First-principles data

- MnPt3 (Pm-3m), on the lattice of MnCo3: PBEsol density of states within about 0.2 eV of the Fermi level 1.080 states/eV per atom, largest spin moment on one atom 0.000 μB [expt.: unstrained MnPt3 (Cu3Au type, Pm-3m): ordered moment = 3.64 μB (for Mn, ordered state)]